Ni at the fcc Cu Σ7 (321)[-111] symmetric tilt GB, one solute atom per 0.96 nm²; GGA-PBEsol (remark: the same calculation in r2SCAN missed its lab check); minimum segregation energy over all sites, relative to a substitutional site in bulk Cu (negative if bound) 0.01 eV